{"compound": "LaGeAl", "space_group": "P-6m2", "method": "DFT-PBEsol", "energy of formation [eV/atom]": -0.73}
{"compound": "LaPdMgGa2", "space_group": "F222", "method": "r2SCAN+SOC", "volume [Å³/atom]": 20.8}